DFT results

At the r²SCAN level, substitutional W (Ni site) at the (110) twin boundary of NiSi in the MnP structure (1.47 solute atoms/nm²) (remark: not checked against measurements) shows a segregation energy at the most favorable site relative to the corresponding bulk NiSi site, negative if segregating of -0.42 eV.